Calculated properties

r2SCAN+rVV10 predicts that a Co_Pd center (site 4 of 4) in tetragonal Fe2Pd9Bi [P4/mmm, No. 123] (substitution level 1/18) has a DOS within ~0.4 eV of EF of 0.612 states/eV per atom, a spin polarization near the Fermi level of -42.37 %, a total spin moment per cell of 20.18 μB and a maximum spin magnetic moment on a single atom of 3.644 μB.
r2SCAN gives a B_C center (site 1 of 4) in orthorhombic ordered Sn0.25Si1.25Ge0.5C [Pmm2, No. 25] (substitution level 1/16) a DOS within ~0.4 eV of EF of 0.101 states/eV per atom.